Computed values

SiO2(101) (α-cristobalite, single SiOH: 4.9 nm⁻²), C atom (in C6H13O3V; bonded to 3 H and C; C-C 1.52 Å; one of 2 alike) of the adsorbed product of the step O-VO(OiPr)2* + H → O-VO(OiPr)(OCMe2)* + H2 (earlier: VO(OiPr)3 binds at O-H and loses OiPr as iPrOH), surface concentration Γ = 0.61 nm⁻² by HSE06 ΔSCF on r2SCAN+rVV10 geometries (remark: its lab check passed, but had no case like this; the product may have lower forms) -> EB(C 1s) (adsorbate-free surface E_vac = 0, calibrated to one experimental line) 289.78 eV